{"compound": "surface reaction CH2_ads → CH_ads + H_ads on single-crystal Ru(10-11)", "method": "r2SCAN+rVV10//rev-vdW-DF2", "remark": "the same calculation in rev-vdW-DF2 missed its lab check", "activation energy from the adsorbed reactant [eV]": 0.10}
{"compound": "reaction cod* → cyclo[CCH2CH2CHCHCH2CH2CH]* + H* on Si-terminated IrSi(011) (axes b < a < c)", "system": "cod: 1,5-cyclooctadiene", "method": "r2SCAN+rVV10//rev-vdW-DF2", "remark": "the same calculation in rev-vdW-DF2 missed its lab check", "activation energy from the adsorbed reactant [eV]": 1.02, "transition-state energy referenced to the vapour-phase reactant [eV]": -1.34}
{"compound": "*CNC(CH3)NC → *CNC(CH2)NC + *H on Rh(111) predosed with oxygen to 9.9 atoms nm⁻²", "system": "1.01 nm² cell", "method": "rev-vdW-DF2", "remark": "this method missed its lab check on clean surfaces' barriers; the layer rearranges into a higher form than its reference, and a lower one may exist; the search may have missed a lower arrangement of the layer", "activation energy from the adsorbed reactant [eV]": 2.28, "reverse activation energy relative to the separately adsorbed products [eV]": 1.09, "change in apparent activation energy relative to the clean surface, both measured from the gas phase [eV]": 2.51}
{"compound": "surface reaction CH3CHC_ads → CH2CHC_ads + H_ads on single-crystal Ni(111)", "method": "RPBE//rev-vdW-DF2", "activation energy from the adsorbed reactant [eV]": 1.07}
{"compound": "the reaction CH2CHCHC* → CHCHCHC* + H* on Ir(111)", "method": "optB88-vdW//rev-vdW-DF2", "remark": "the same calculation in rev-vdW-DF2 missed its lab check", "activation energy from the adsorbed reactant [eV]": 0.62}
{"compound": "elementary step Si2H6_ad → 2 SiH3_ad on Mo(110) with a Cl precoverage of 8.9 × 10¹⁴ atoms/cm²", "system": "1.12 nm² cell", "method": "rev-vdW-DF2", "remark": "this method missed its lab check on clean surfaces' barriers; an adsorbed state may be short-lived; the layer rearranges into a higher form than its reference, and a lower one may exist; only an estimate, as no saddle converged", "activation energy from the adsorbed reactant [eV]": 1.32}
{"compound": "reaction RuCl4* → RuCl3* + Cl* on Ru/Si-terminated CsCl-type RuSi(110)", "method": "r2SCAN+rVV10//rev-vdW-DF2", "remark": "the same calculation in rev-vdW-DF2 missed its lab check; may be bound too weakly, as this method favours another spin; further bonds break past the saddle", "activation energy from the adsorbed reactant [eV]": 0.35, "transition-state energy referenced to the vapour-phase reactant [eV]": -4.25}
{"compound": "dissociation of Al(N(CH3)2)2Cl* into Al(N(CH3)2)Cl* and N(CH3)2* on Al-terminated γ-TiAl(110)", "method": "rev-vdW-DF2", "remark": "this method missed its lab check", "activation energy from the adsorbed reactant [eV]": 0.83, "transition-state energy referenced to the vapour-phase reactant [eV]": -2.01}
{"compound": "splitting of chemisorbed SiHBr2 into adsorbed SiBr2 and a hydrogen adatom on Si-terminated MoSi2(112) with the tetragonal structure", "method": "optB88-vdW//rev-vdW-DF2", "remark": "the same calculation in rev-vdW-DF2 missed its lab check", "activation energy from the adsorbed reactant [eV]": 0.63}
{"compound": "surface decomposition of SiCl3F* to SiCl3* + F* on the Si termination of NbSi2(10-12)", "method": "r2SCAN+rVV10//rev-vdW-DF2", "remark": "the same calculation in rev-vdW-DF2 missed its lab check; the saddle is mainly another motion than the bond's breaking", "activation energy from the adsorbed reactant [eV]": 0.66, "transition-state energy referenced to the vapour-phase reactant [eV]": 0.27}
{"compound": "CH3NC(ads) → CH2NC(ads) + H(ads) on CoAl(110) with mixed Al/Co termination", "method": "RPBE//rev-vdW-DF2", "activation energy from the adsorbed reactant [eV]": 1.34}
{"compound": "surface dissociation step C2H2(ad) → 2 CH(ad) on tungsten(110)", "method": "RPBE//rev-vdW-DF2", "activation energy from the adsorbed reactant [eV]": 1.09, "transition-state energy referenced to the vapour-phase reactant [eV]": -2.75}
{"compound": "cleavage of adsorbed HCHO into adsorbed CH2 and one O adatom on the Si-terminated (021) face of TiSi2 in the C49 structure (lattice constants ordered a < c < b)", "method": "optB88-vdW//rev-vdW-DF2", "remark": "the same calculation in rev-vdW-DF2 missed its lab check; the surface itself rearranges", "activation energy from the adsorbed reactant [eV]": 0.58}
{"compound": "the reaction MoO(NH2)(OH)* → MoO2(NH2)* + H* on Mo/N-terminated β-Mo2N(001)", "method": "r2SCAN+rVV10//rev-vdW-DF2", "remark": "the same calculation in rev-vdW-DF2 missed its lab check", "activation energy from the adsorbed reactant [eV]": 1.08}
{"compound": "Ti(NH)Cl4(ads) → Ti(NH)Cl3(ads) + Cl(ads) on TiN(100) with mixed N/Ti termination", "method": "rev-vdW-DF2", "remark": "this method missed its lab check", "activation energy from the adsorbed reactant [eV]": 0.50}
{"compound": "reaction Al(C2H5)* → Al* + C2H5* on Al-terminated θ-CuAl2(001)", "method": "RPBE//rev-vdW-DF2", "activation energy from the adsorbed reactant [eV]": 0.45}